Simulation summary

trigonal In7GaSe4S4 in P3m1 was studied in r²SCAN+D3(BJ), where its directional harmonic mean hole mass ⟨1/mh*⟩⁻¹ equals 0.333 m_e.